First-principles data

Crystal	Symmetry	System	Method	Calculated smallest direct gap [eV]
MgSO4 (magnesium sulfate)	I4_1/amd	(110) surface, 4.7 Å thin film	PBEsol	5.012
Bi1 Ca2 Sb1(11-20) slab	R3m	4.9 Å thin film	HSE06	0.770